| Compound | Case | Functional | Remark | Energy of the S interstitial or interstitialcy above the most stable state of S there [eV] |
|---|---|---|---|---|
| S diffusion along the coincidence interface of Rh(111) with bcc Ta(110) | 6:5 coincidence cell, rotation angle 19.5°, Ta strained by -0.4% and -2.4% | DFT (PBEsol) | the same calculation in r2SCAN missed its lab check; an idealized interface; metastable, as the host can rebuild around the defect; the defect probably lies lower away from the interface | 1.08 |